[LDA] Na3TaSe4 (I-42m): formation energy = -0.91 eV per atom
[r2SCAN] GeBi2Sb2Se7 (P-3m1) (remark: doubtful: it includes the strain energy of another functional's geometry): formation energy = -0.31 eV per atom
[r2SCAN] Li3AgSc8Ni4 (I4/mmm): formation energy = -0.24 eV per atom
[r2SCAN] Sc3Ga2Al2N7 (R3m): formation energy = -1.34 eV per atom
[r2SCAN] Hf3Zr3FeBi2 (P-62m): formation energy = -0.31 eV per atom
[r²SCAN+D3(BJ)] C30H16N9 (P-1): formation energy = 0.15 eV per atom
[r2SCAN] Zr5Pt3 (P-4m2): formation energy = -0.81 eV per atom
[PET-OMat-S+D3(BJ) (machine-learned potential)] Sn2S3Se (C2/m): formation energy = -0.50 eV per atom
[HSE06] ZrPdAuIn (F-43m): formation energy = -0.72 eV per atom
[PET-MAD-S 1.6 (machine-learned potential)] Pt4S5Te3 (Pm) (remark: doubtful: it includes the strain energy of another functional's geometry): formation energy = -0.43 eV per atom
[HSE06] Fe5Sn (P-3m1) (remark: doubtful: it includes the strain energy of another functional's geometry): formation energy = 0.05 eV per atom
[r2SCAN] AuZn2Ag (P4/mmm): formation energy = -0.13 eV per atom
[RPA@PBEsol] L10 FeAu (remark: doubtful: it includes the strain energy of another functional's geometry): formation energy = 0.05 eV per atom
[r2SCAN] NiAg2Sn4 (C2/m): formation energy = 0.01 eV per atom
[TPSS] YNi2O6 (P-31m) (remark: doubtful: it includes the strain energy of another functional's geometry): formation energy = -1.39 eV per atom
[AM05] Ir2Rh3Pt2 (C2/m) (remark: doubtful: it includes the strain energy of another functional's geometry): formation energy = 0.01 eV per atom
[r2SCAN] MnFe2Al3 (P4/mmm) (remark: doubtful: it relaxed to a cell whose proportions differ from the given one's by over 8%): formation energy = -0.20 eV per atom
[HSE06] Y2ZnSi (P4/mmm): formation energy = -0.52 eV per atom
[AM05] Sn2Ge3Si3 (Amm2): formation energy = 0.10 eV per atom
[r2SCAN] FeTe (P6_3/mmc): formation energy = 0.11 eV per atom
[LDA] Sc2Ag2Cu2InGa (P-4m2): formation energy = -0.35 eV per atom
[r2SCAN] BaCoRh4P2 (Immm): formation energy = -0.61 eV per atom
[HSE06] Ca6Tl2O (Fm-3m): formation energy = -0.87 eV per atom
[PET-OMAD-S (machine-learned potential)] Mg3BeZn2S6 (Cm): formation energy = -1.13 eV per atom